{"compound": "Pb2MnWO6 (lead manganese tungsten oxide)", "space_group": "Fm-3m, no. 225", "method": "PBEsol+SOC", "net magnetic moment μ [Bohr magnetons per atom]": 0.48}
{"compound": "Na3Ba3As2Bi", "space_group": "P-62m, no. 189", "system": "external pressure of 4.5 GPa", "method": "HSE06", "change in cell volume [%]": -11.09}